{"compound": "Bi2SSe2", "space_group": "R-3m", "system": "ultrathin sheet, number of layers: 1", "method": "PBE+D3(BJ)", "theoretical band gap [eV]": 0.97}
{"compound": "ordered WS1.5Se0.5", "space_group": "Pm", "system": "ultrathin sheet, N = 2 layers", "method": "GLLB-SC", "theoretical band gap [eV]": 1.76}
{"compound": "PtCoSi2", "space_group": "Pmc2_1", "method": "DFT (PBE)", "theoretical band gap [eV]": 0.00}
{"compound": "ordered In0.4Sc0.6N", "space_group": "C2/m", "method": "LDA (VWN)", "theoretical band gap [eV]": 1.12}
{"compound": "berndtite (SnS2)", "space_group": "P-3m1", "system": "ultrathin sheet, N = 2 layers", "method": "HSE06@PBE", "theoretical band gap [eV]": 2.30, "measured": "SnS2 (P-3m1): band gap = 2.27 eV (monolayer)"}
{"compound": "Sn6GaAlZr10", "space_group": "P-31m", "method": "WC", "theoretical band gap [eV]": 0.00}
{"compound": "rock-salt TaC", "space_group": "Fm-3m", "system": "(110) surface, 11.1 Å film", "method": "DFT (PBEsol)", "theoretical band gap [eV]": 0.00}
{"compound": "HfSSe", "space_group": "P3m1", "system": "sheet, 2 layers", "method": "DFT (LDA)", "theoretical band gap [eV]": 0.56}
{"compound": "CdSb4", "space_group": "P2_1/c", "system": "(001) surface plane, 13.6 Å slab", "method": "DFT (LDA)", "theoretical band gap [eV]": 0.00}
{"compound": "ordered Si0.5Ge0.5O2", "space_group": "Cmmm", "method": "LAK", "theoretical band gap [eV]": 3.65}
{"compound": "LuYSi2O7", "space_group": "C2", "method": "DFT (PBE)", "theoretical band gap [eV]": 4.85}
{"compound": "alpha-ThSiO4", "method": "TPSS", "theoretical band gap [eV]": 5.22}